Calculated properties

| Crystal | Space group | Theory | Result |
|---|---|---|---|
| Ag3OsF8 | P2 | r²SCAN+rVV10 | valence-band separation E<sub>v1</sub> − E<sub>v2</sub> within the VBM spin channel 0.70 eV |
| tetragonal GaZn<sub>2</sub>Pd<sub>4</sub>Zr | P4/mmm | r2SCAN | imaginary dielectric function ε<sub>2</sub> (interband only) at 3 eV 15; imaginary dielectric function ε<sub>2</sub> (interband only) at 5 eV 8.1 |
| monoclinic BiCdSb | C2 | r²SCAN+rVV10 | Cd–Sb nearest-neighbor distance 2.81 Å; Cd–Bi nearest-neighbor distance 2.89 Å |
| monoclinic Ce<sub>2</sub>LaRb<sub>3</sub>Te<sub>6</sub> | C2/m | r²SCAN+rVV10 | mean Bader basin volume V<sub>Bader</sub> of Rb 30.2 Å3; mean Bader basin volume V<sub>Bader</sub> of La 23.9 Å3; mean Bader basin volume V<sub>Bader</sub> of Ce 23.2 Å3; mean Bader basin volume V<sub>Bader</sub> of Te 53.1 Å3 |
| monoclinic UCeNa<sub>2</sub>Te<sub>4</sub> | P2/m | r²SCAN+rVV10 | Ce-projected spin moment magnitude from a calculation with spin-orbit coupling 1.05 μ_B; U-projected spin moment magnitude from a calculation with spin-orbit coupling 2.63 μ_B |
| YMn₂AlO₂(BO₃)₂ | Pc | r²SCAN+U | valence-band separation E<sub>v1</sub> − E<sub>v2</sub> within the VBM spin channel 0.00 eV |
| tetragonal Au<sub>2</sub>MgCa | P4/mmm | r2SCAN | shear modulus G 26.2 GPa; elastic modulus (E) 70.0 GPa; Poisson coefficient 0.33; ρ 9.27 g cm⁻³; modulus of hydrostatic compression 69.7 GPa; universal elastic anisotropy index 0.64 |
| monoclinic C<sub>4</sub>H<sub>6</sub>HgN<sub>8</sub>S<sub>2</sub> | P2<sub>1</sub>/c | r²SCAN+rVV10 | electron mass 2° off the c-axis 1.3 m_0; electron m* (∥ b) 12 m_0; electron effective mass m* along a direction tilted 2° from the reciprocal axis a* 42 m_0 |